Relaxed structures from a DFT study of interstitial H at the P core of the Lomer edge dislocation in InP (F-43m)

They can include metastable forms and reference structures, such as a clean host or a free molecule. Learned potentials proposed many of the starting structures, and made any amorphous part.

The defect in the dipole's cell (HIn280P280, charge -3), relaxed in r2SCAN:
561
Lattice="20.6708 -20.9767 -2.0937 20.6722 20.9767 2.0832 0 0 16.707" pbc="T T T"
In 20.737 -18.745 0.003
P 22.886 -17.242 -0.005
P 18.833 -17.103 0.029
In 25.401 -12.799 -0.007
In 21.28 -12.74 -0.002
In 17.207 -12.631 -0.001
In 13.125 -12.441 -0.007
P 27.553 -11.357 -0.008
P 19.283 -11.187 -0.005
P 23.361 -11.241 -0.005
P 11.017 -11.084 -0.004
P 15.226 -11.088 -0.004
In 8.945 -6.907 -0.003
In 13.091 -6.906 -0.004
In 17.191 -6.82 -0.005
In 21.21 -6.725 -0.006
In 25.368 -6.725 -0.007
In 29.592 -6.671 -0.008
In 33.772 -6.674 -0.007
P 11.018 -5.528 -0.003
P 6.927 -5.424 -0.002
P 15.11 -5.425 -0.005
P 19.128 -5.219 -0.005
P 23.243 -5.214 -0.007
P 27.423 -5.181 -0.007
P 35.953 -5.193 -0.009
P 31.683 -5.099 -0.008
In 9.655 -1.219 -0.003
In 12.392 -1.22 -0.004
In 33.021 -1.197 -0.009
In 30.187 -1.14 -0.008
In 1.608 -0.751 0
In 5.74 -0.84 -0.002
In 16.315 -0.838 -0.004
In 38.807 -0.773 -0.011
In 20.471 -0.747 -0.006
In 24.748 -0.64 -0.006
In 26.022 2.289 1.999
P 20.231 -20.19 2.081
In 23.136 -15.771 2.086
In 19.049 -15.671 2.124
P 25.288 -14.307 2.082
P 21.15 -14.2 2.096
P 17.116 -14.062 2.089
In 27.546 -9.806 2.08
In 11.018 -9.681 2.084
In 15.214 -9.683 2.083
In 19.299 -9.739 2.084
In 23.374 -9.74 2.084
P 8.917 -8.312 2.086
P 13.118 -8.312 2.084
P 17.269 -8.243 2.083
P 21.316 -8.207 2.083
P 25.457 -8.247 2.083
P 29.612 -8.232 2.081
In 11.019 -4.119 2.085
In 7.057 -4.005 2.087
In 14.983 -4.006 2.084
In 18.905 -3.752 2.083
In 23.035 -3.712 2.075
In 27.265 -3.651 2.072
In 36.084 -3.665 2.067
P 9.069 -2.57 2.086
P 12.97 -2.572 2.085
P 5.249 -2.27 2.086
P 16.791 -2.272 2.083
P 20.883 -2.208 2.079
P 25.056 -2.183 2.064
P 38.319 -2.195 2.076
In 8.516 2.014 2.087
In 13.536 2.013 2.086
In 4.232 2.194 2.091
In 17.825 2.192 2.083
In 22.002 2.232 2.075
In 29.871 2.763 2.077
In 33.469 2.753 2.082
P 11.025 3.206 2.086
P 6.473 3.618 2.088
P 15.579 3.616 2.085
P 19.84 3.731 2.085
P 23.935 3.831 2.093
P 27.772 4.093 2.092
P 35.567 4.098 2.088
P 31.68 4.464 2.084
In 8.946 8.007 2.087
In 13.098 8.006 2.086
In 17.316 8.174 2.086
In 21.439 8.224 2.086
In 25.501 8.34 2.083
In 29.581 8.533 2.079
P 11.022 9.597 2.086
P 15.161 9.619 2.087
P 19.357 9.729 2.086
P 23.427 9.789 2.085
P 27.481 9.888 2.082
In 17.343 14.243 2.085
In 21.501 14.249 2.084
In 25.519 14.156 2.082
P 19.465 15.762 2.085
P 23.581 15.759 2.082
In 31.674 -3.667 2.209
P 29.42 -2.232 2.176
P 33.937 -2.235 2.159
In 37.405 2.419 2.218
In 34.381 -0.664 4.149
P 26.692 0.881 4.128
In 20.701 -18.747 4.172
P 18.741 -17.176 4.174
P 22.861 -17.249 4.169
In 25.399 -12.8 4.17
In 21.28 -12.736 4.185
In 17.204 -12.627 4.175
In 13.123 -12.434 4.178
P 27.552 -11.358 4.169
P 19.282 -11.185 4.174
P 23.362 -11.238 4.176
P 11.015 -11.078 4.176
P 15.224 -11.082 4.175
In 8.945 -6.905 4.173
In 13.091 -6.905 4.172
In 17.19 -6.819 4.171
In 21.21 -6.722 4.169
In 25.364 -6.724 4.172
In 29.558 -6.702 4.189
In 33.813 -6.701 4.19
P 11.018 -5.527 4.173
P 6.927 -5.423 4.175
P 15.11 -5.424 4.173
P 19.127 -5.217 4.172
P 23.242 -5.208 4.166
P 27.416 -5.179 4.169
P 35.962 -5.182 4.169
In 9.651 -1.216 4.174
In 12.392 -1.217 4.173
In 1.565 -0.752 4.175
In 5.723 -0.837 4.175
In 16.324 -0.838 4.172
In 20.489 -0.75 4.167
In 24.716 -0.717 4.158
In 38.687 -0.711 4.161
In 28.949 -0.643 4.152
P 7.934 0.624 4.174
P 14.111 0.621 4.173
P 3.755 0.748 4.175
P 18.293 0.745 4.169
P 22.493 0.784 4.163
P 36.693 0.866 4.16
P 30.56 1.39 4.166
P 32.793 1.382 4.167
In 11.025 4.802 4.175
In 6.662 5.11 4.177
In 15.388 5.107 4.174
In 19.587 5.2 4.174
In 23.69 5.268 4.182
In 27.686 5.52 4.17
In 35.68 5.529 4.177
In 31.686 5.828 4.163
P 8.926 6.44 4.175
P 13.123 6.439 4.174
P 17.432 6.667 4.175
P 21.584 6.756 4.178
P 25.589 6.918 4.177
P 29.584 7.149 4.172
P 33.786 7.155 4.172
In 11.019 11.159 4.178
In 15.164 11.169 4.174
In 19.34 11.228 4.175
In 23.411 11.235 4.172
In 27.493 11.292 4.169
P 13.096 12.745 4.177
P 17.255 12.724 4.176
P 25.44 12.734 4.171
P 21.393 12.769 4.172
In 23.808 17.224 4.171
In 19.682 17.25 4.174
P 21.828 18.772 4.168
P 31.684 -5.193 4.261
P 38.33 -2.19 6.249
In 26.101 2.257 6.237
P 20.227 -20.193 6.259
In 23.123 -15.776 6.257
In 19.011 -15.718 6.26
P 25.278 -14.313 6.255
P 21.12 -14.225 6.259
P 17.112 -14.066 6.259
In 27.54 -9.816 6.263
In 11.016 -9.674 6.263
In 15.215 -9.677 6.261
In 19.298 -9.734 6.259
In 23.375 -9.734 6.26
P 8.916 -8.307 6.263
P 13.117 -8.308 6.262
P 17.269 -8.238 6.261
P 21.316 -8.203 6.259
P 25.459 -8.246 6.261
P 29.606 -8.248 6.272
In 11.019 -4.119 6.262
In 7.058 -4.004 6.264
In 14.982 -4.004 6.261
In 18.904 -3.75 6.259
In 23.026 -3.72 6.255
In 27.27 -3.656 6.255
In 36.103 -3.654 6.252
In 31.678 -3.522 6.268
P 9.07 -2.569 6.263
P 12.969 -2.571 6.262
P 5.249 -2.269 6.263
P 16.791 -2.271 6.261
P 20.883 -2.206 6.258
P 25.051 -2.191 6.255
P 29.352 -2.099 6.255
P 34.011 -2.107 6.259
In 8.509 2.014 6.263
In 13.542 2.013 6.261
In 4.213 2.192 6.264
In 17.838 2.189 6.258
In 22.023 2.221 6.254
In 37.296 2.266 6.258
In 29.908 2.762 6.258
In 33.465 2.756 6.256
P 11.025 3.204 6.262
P 6.462 3.615 6.263
P 15.589 3.612 6.26
P 19.861 3.723 6.259
P 23.984 3.79 6.257
P 27.804 4.088 6.259
P 35.573 4.08 6.255
P 31.69 4.477 6.255
In 8.945 8.005 6.264
In 13.101 8.004 6.263
In 17.318 8.172 6.263
In 21.442 8.222 6.266
In 25.502 8.347 6.263
In 29.581 8.538 6.259
P 11.022 9.592 6.264
P 15.163 9.618 6.263
P 19.359 9.728 6.264
P 23.426 9.792 6.263
P 27.481 9.893 6.26
In 17.344 14.247 6.265
In 25.52 14.158 6.258
In 21.502 14.25 6.26
P 19.468 15.764 6.263
P 23.582 15.76 6.26
In 20.7 -18.747 8.346
P 18.74 -17.177 8.347
P 22.861 -17.249 8.345
In 25.393 -12.807 8.343
In 21.279 -12.738 8.334
In 17.203 -12.627 8.344
In 13.123 -12.435 8.345
P 27.547 -11.37 8.344
P 19.282 -11.185 8.345
P 23.36 -11.241 8.342
P 11.016 -11.079 8.348
P 15.224 -11.082 8.347
In 17.191 -6.817 8.35
In 21.21 -6.722 8.348
In 25.368 -6.722 8.347
In 29.584 -6.67 8.345
In 33.791 -6.665 8.346
P 19.128 -5.215 8.349
P 23.243 -5.208 8.347
P 27.423 -5.171 8.348
P 35.957 -5.171 8.344
P 31.684 -5.089 8.346
In 16.324 -0.837 8.349
In 20.485 -0.752 8.348
In 24.699 -0.723 8.348
In 38.689 -0.723 8.343
In 28.945 -0.647 8.346
In 34.422 -0.648 8.345
P 18.293 0.746 8.348
P 22.49 0.782 8.349
P 26.692 0.86 8.347
P 36.693 0.854 8.345
P 30.566 1.384 8.348
P 32.801 1.38 8.343
In 15.394 5.104 8.349
In 19.598 5.194 8.349
In 23.711 5.244 8.348
In 27.691 5.514 8.348
In 35.686 5.513 8.343
In 31.688 5.825 8.345
P 8.922 6.435 8.35
P 13.126 6.434 8.349
P 17.441 6.66 8.348
P 21.602 6.741 8.348
P 25.595 6.912 8.348
P 29.587 7.146 8.346
P 33.792 7.145 8.345
In 23.41 11.24 8.349
In 27.493 11.297 8.347
P 25.439 12.738 8.348
P 21.392 12.773 8.349
In 23.809 17.226 8.348
In 19.686 17.256 8.349
P 21.829 18.772 8.348
In 8.945 -6.904 8.353
In 13.092 -6.904 8.351
P 11.018 -5.526 8.351
P 6.927 -5.422 8.353
P 15.11 -5.423 8.35
In 9.651 -1.215 8.351
In 12.391 -1.216 8.35
In 5.721 -0.836 8.352
In 1.563 -0.75 8.353
P 7.932 0.624 8.351
P 14.111 0.621 8.35
P 3.753 0.748 8.353
In 11.025 4.799 8.35
In 6.655 5.106 8.351
In 11.02 11.153 8.354
In 15.171 11.16 8.357
In 19.34 11.231 8.35
P 13.104 12.73 8.368
P 17.255 12.725 8.353
P 20.23 -20.19 10.437
In 23.134 -15.773 10.43
In 19.048 -15.672 10.397
P 25.286 -14.309 10.434
P 21.149 -14.201 10.423
P 17.115 -14.062 10.43
In 27.539 -9.817 10.426
In 11.018 -9.681 10.44
In 15.214 -9.682 10.438
In 19.299 -9.738 10.434
In 23.371 -9.741 10.432
P 8.917 -8.313 10.44
P 13.118 -8.312 10.439
P 25.456 -8.25 10.431
P 17.269 -8.243 10.437
P 21.316 -8.205 10.436
P 29.605 -8.249 10.417
In 11.019 -4.118 10.44
In 7.057 -4.003 10.441
In 14.982 -4.004 10.439
In 18.904 -3.75 10.438
In 23.026 -3.72 10.439
In 27.27 -3.655 10.439
In 36.103 -3.655 10.438
In 31.679 -3.522 10.423
P 9.07 -2.569 10.44
P 12.969 -2.57 10.439
P 5.249 -2.269 10.441
P 16.791 -2.271 10.438
P 20.884 -2.206 10.438
P 25.051 -2.19 10.441
P 38.33 -2.19 10.436
P 29.353 -2.1 10.437
P 34.012 -2.107 10.432
In 8.508 2.014 10.439
In 13.542 2.013 10.439
In 4.213 2.192 10.441
In 17.838 2.189 10.438
In 22.023 2.222 10.443
In 37.295 2.266 10.432
In 29.907 2.762 10.438
In 33.464 2.757 10.431
P 11.024 3.204 10.439
P 6.46 3.615 10.44
P 15.588 3.613 10.438
P 19.86 3.723 10.439
P 23.984 3.79 10.438
P 27.804 4.088 10.437
P 35.573 4.08 10.431
P 31.69 4.477 10.436
In 8.944 8 10.438
In 13.101 7.999 10.438
In 17.324 8.165 10.437
In 21.443 8.221 10.431
In 25.502 8.347 10.434
In 29.581 8.538 10.433
P 11.023 9.586 10.438
P 15.169 9.606 10.439
P 19.361 9.726 10.434
P 23.427 9.792 10.435
P 27.482 9.893 10.433
In 25.519 14.159 10.437
In 17.341 14.252 10.439
In 21.5 14.253 10.438
P 19.465 15.768 10.438
P 23.581 15.761 10.436
In 26.1 2.257 10.457
P 31.685 -5.193 12.43
In 20.735 -18.745 12.515
P 22.884 -17.242 12.522
P 18.831 -17.104 12.493
In 25.4 -12.8 12.522
In 21.279 -12.74 12.521
In 17.207 -12.631 12.519
In 13.125 -12.441 12.53
P 27.553 -11.357 12.522
P 19.283 -11.187 12.523
P 23.361 -11.241 12.522
P 11.017 -11.084 12.528
P 15.226 -11.088 12.526
In 8.945 -6.907 12.528
In 13.092 -6.907 12.527
In 17.191 -6.82 12.525
In 21.21 -6.723 12.526
In 25.364 -6.726 12.519
In 29.558 -6.703 12.501
In 33.813 -6.702 12.502
P 11.018 -5.528 12.527
P 6.927 -5.424 12.528
P 15.11 -5.425 12.526
P 19.127 -5.218 12.525
P 23.242 -5.209 12.528
P 27.415 -5.18 12.524
P 35.962 -5.183 12.52
In 9.651 -1.216 12.528
In 12.391 -1.216 12.527
In 1.564 -0.752 12.532
In 5.722 -0.837 12.529
In 16.324 -0.837 12.527
In 20.488 -0.75 12.529
In 24.715 -0.717 12.539
In 34.381 -0.664 12.542
In 38.686 -0.712 12.524
In 28.949 -0.643 12.539
P 7.933 0.624 12.528
P 14.111 0.621 12.527
P 3.754 0.749 12.531
P 18.292 0.746 12.527
P 22.492 0.784 12.534
P 36.692 0.866 12.532
P 30.56 1.389 12.53
P 32.793 1.382 12.52
In 11.024 4.8 12.526
In 6.66 5.108 12.527
In 15.389 5.105 12.526
In 19.588 5.199 12.526
In 23.69 5.267 12.514
In 27.686 5.52 12.526
In 35.679 5.528 12.509
In 31.686 5.827 12.528
P 8.925 6.437 12.528
P 13.123 6.436 12.527
P 17.433 6.664 12.527
P 21.585 6.755 12.519
P 25.589 6.918 12.52
P 29.585 7.149 12.52
P 33.786 7.155 12.518
In 11.02 11.152 12.524
In 15.171 11.159 12.521
In 19.342 11.228 12.523
In 23.411 11.235 12.525
In 27.493 11.292 12.524
P 13.104 12.73 12.511
P 17.257 12.723 12.523
P 25.44 12.734 12.524
P 21.394 12.77 12.524
In 23.809 17.226 12.525
In 19.686 17.256 12.527
P 21.829 18.772 12.526
P 26.692 0.881 12.566
In 31.675 -3.667 14.482
P 29.421 -2.232 14.515
P 33.938 -2.236 14.531
In 37.403 2.417 14.477
P 20.289 -20.183 14.613
In 23.139 -15.77 14.612
In 19.037 -15.68 14.614
P 25.289 -14.306 14.611
P 21.145 -14.208 14.613
P 17.118 -14.059 14.613
In 27.546 -9.806 14.611
In 11.017 -9.681 14.616
In 15.216 -9.683 14.614
In 19.299 -9.74 14.612
In 23.374 -9.74 14.612
P 8.916 -8.313 14.616
P 13.119 -8.314 14.615
P 17.27 -8.243 14.613
P 21.316 -8.208 14.613
P 25.457 -8.247 14.61
P 29.612 -8.231 14.609
In 11.019 -4.119 14.615
In 7.057 -4.006 14.616
In 14.983 -4.006 14.614
In 18.905 -3.752 14.614
In 23.035 -3.712 14.618
In 27.266 -3.651 14.621
In 36.086 -3.666 14.622
P 9.068 -2.57 14.616
P 12.97 -2.572 14.614
P 5.249 -2.271 14.618
P 16.791 -2.272 14.615
P 20.883 -2.208 14.616
P 25.056 -2.183 14.632
P 38.32 -2.196 14.61
In 8.515 2.014 14.615
In 13.536 2.013 14.615
In 4.231 2.194 14.615
In 17.825 2.192 14.614
In 22.001 2.232 14.622
In 29.871 2.764 14.618
In 33.469 2.752 14.606
P 11.024 3.206 14.616
P 6.472 3.618 14.617
P 15.578 3.615 14.615
P 19.84 3.73 14.615
P 23.935 3.83 14.602
P 27.771 4.092 14.604
P 35.567 4.098 14.599
P 31.681 4.464 14.607
In 8.944 8.005 14.615
In 13.1 8.004 14.615
In 17.316 8.173 14.615
In 21.439 8.224 14.61
In 25.501 8.34 14.615
In 29.581 8.533 14.613
P 11.022 9.593 14.615
P 15.161 9.618 14.616
P 19.357 9.729 14.612
P 23.427 9.79 14.613
P 27.481 9.888 14.612
In 17.345 14.245 14.612
In 21.503 14.248 14.614
In 25.52 14.156 14.613
P 19.469 15.762 14.613
P 23.583 15.759 14.612
In 26.022 2.288 14.696
P 7.943 0.625 16.705
P 14.106 0.622 16.704
H 35.881 0.622 16.702
P 18.278 0.747 16.702
P 3.782 0.752 16.707
P 22.462 0.786 16.702
P 26.705 0.919 16.701
P 37.192 1.167 16.702
P 30.565 1.427 16.701
P 32.812 1.409 16.698
In 11.024 4.802 16.704
In 6.663 5.11 16.706
In 15.386 5.108 16.703
In 19.583 5.202 16.703
In 23.683 5.269 16.701
In 27.691 5.51 16.701
In 35.695 5.519 16.697
In 31.688 5.813 16.699
P 8.926 6.441 16.705
P 13.121 6.44 16.704
P 17.428 6.668 16.704
P 21.579 6.76 16.702
P 25.592 6.912 16.702
P 29.589 7.141 16.7
P 33.791 7.139 16.698
In 11.018 11.159 16.702
In 15.163 11.168 16.706
In 19.34 11.228 16.702
In 23.411 11.234 16.702
In 27.492 11.291 16.7
P 13.096 12.745 16.703
P 17.255 12.724 16.702
P 25.439 12.733 16.701
P 21.393 12.769 16.703
In 19.683 17.249 16.702
In 23.808 17.223 16.7
P 21.828 18.771 16.706
